{"formula": "low-temperature 2H-barium manganite", "xc": "DFT (PBE)", "net moment [μB per atom]": 0.60}
{"formula": "cubic SrSnO3", "sg": "Pm-3m", "xc": "DFT (PBEsol)", "remark": "doubtful", "lowest optical phonon at the zone centre (negative if imaginary) [cm⁻¹]": 48.37}
{"formula": "wurtzite CuCl", "sg": "P63mc", "xc": "MACE-MPA-0 (machine-learned potential)", "energy relative to the rocksalt structure [meV/atom]": -178.1}
{"formula": "TaNbCN", "sg": "P3m1", "xc": "DFT (PBEsol)", "volume [Å³ per atom]": 10.9}